When Hf2PtNiSn2 (R3m) is calculated with MACE-MPA-0 (machine-learned potential) (remark: without LO-TO splitting), the maximum zone-center phonon frequency (no LO-TO splitting) is 215 cm^-1.